| compound | symmetry | theory | R(450 nm) [%] | R(550 nm) [%] | R(633 nm) [%] | R(650 nm) [%] |
|---|---|---|---|---|---|---|
| Y4AlGe3 | Pmm2, #25 | DFT-r2SCAN | 44 | 43 | 40 | 39 |
| MgAu3In | Cm, #8 | DFT-r2SCAN | 73 | 76 | 77 | 76 |
| Mg8RhIr2 | Immm, #71 | DFT-r2SCAN | 51 | 59 | 61 | 61 |
| Y2Ir5GeB2 | P4/mbm, #127 | DFT-r2SCAN | 48 | 49 | 47 | 47 |
| Cu3Si | Cmmm, #65 | DFT-r2SCAN | 66 | 69 | 69 | 69 |
| Ca2Ni4Sn3Ge | P-4m2, #115 | DFT-r2SCAN | 38 | 51 | 61 | 62 |
| V6WGe | Amm2, #38 | DFT-r2SCAN | 52 | 51 | 56 | 56 |
| MoMnCo4 | F-43m, #216 | DFT-r2SCAN | 60 | 60 | 57 | 57 |
| ZrNi2Au | I-4m2, #119 | DFT-r2SCAN | 56 | 56 | 54 | 54 |
| Au3Sn2Bi2 | C2/m, #12 | r²SCAN+rVV10 | 70 | 69 | 68 | 68 |
| HfNi2Pd | P4/mmm, #123 | DFT-r2SCAN | 59 | 63 | 62 | 62 |
| Sr3Ga3Si | C2/m, #12 | DFT-r2SCAN | 46 | 48 | 48 | 50 |
| HfMnNiAl5 | I4mm, #107 | DFT-r2SCAN | 50 | 54 | 57 | 57 |
| Sr2CuAu4Ga3 | P-4m2, #115 | DFT-r2SCAN | 63 | 68 | 69 | 69 |
| Ni4Pd5Cu | P4/mmm, #123 | DFT-r2SCAN | 62 | 67 | 72 | 72 |
| TaNb2Ir3 | P4/mmm, #123 | DFT-r2SCAN | 59 | 55 | 49 | 48 |